Crystal; Symmetry; System; Theory; Mean biaxial stress (tension positive) [GPa]
ScIn2GaN4; C2/m; +3% biaxial strain in the (010) plane, other dimensions held; DFT-r2SCAN; 11.96
Ag2Ba2S2Se; C2/m; -1.5% equibiaxial strain in (001); optB88-vdW; -1.364
Sn3Si4C3; R3m; +2% equibiaxial strain in (0001); DFT-r2SCAN; 3.569
Sc6AlN7; Immm; +1.6% biaxial strain in the (001) plane, other dimensions held; DFT-PBEsol; 8.108